monoclinic wolframite-type WCuO₄, +2% biaxial strain in the (010) plane; GGA-PBEsol (remark: not the ground state); wavenumber of the lowest-lying optical phonon at the Brillouin zone centre (negative if imaginary): 90.05 1/cm
Sr₂ThLi₂S₅ (strontium thorium lithium sulfide) in C2/m, monoclinic; r2SCAN+D4; electron band mass: 0.61 mₑ